conversion of adsorbed MoI2 and adsorbed hydrogen into adsorbed MoI and adsorbed HI on Mo(111) / r2SCAN+rVV10//rev-vdW-DF2 (remark: the same calculation in rev-vdW-DF2 missed its lab check; a much lower path may exist; no saddle was found on the path) / top of the proposed energy profile, referenced to the individually adsorbed reactants: 3.06 eV